Computed values

Crystal  Symmetry  System  Functional  Closest arsenic–nitrogen distance, charge state +5 [Å]  Closest arsenic–nitrogen distance, charge state +3 [Å]  Closest arsenic–nitrogen distance, charge state +1 [Å]  Closest arsenic–nitrogen distance, charge state 0 [Å]  Closest arsenic–nitrogen distance, charge state -1 [Å]
ordered Sc0.125Al0.875N  Cm, No. 8  As_i center, an ordered alloy  DD-RSH-CAM  1.78  1.82  1.73  1.79  1.89